Computed values

* Ga6CuPd2 (#164): DFT (r2SCAN) volume 16.8 Å³/atom
* GaCa4Li (#216): DFT (r2SCAN) volume 34.0 Å³/atom
* ScSbS3 (#62): r2SCAN+D4 volume 23.1 Å³/atom
* HfP2 (#62): DFT (r2SCAN) volume 16.4 Å³/atom